[HSE06] Zn2Ni2TiSiO8 in Imm2 (remark: doubtful: it includes the strain energy of another functional's geometry): mixing energy relative to Ni4TiSiO8 and Zn4TiSiO8 in the F-43m structure = 0.427 meV/atom
[PBE+U] ZnNi3TiSiO8 in R3m (remark: doubtful: it includes the strain energy of another functional's geometry): mixing energy relative to Ni4TiSiO8 and Zn4TiSiO8 in the F-43m structure = 0.225 meV/atom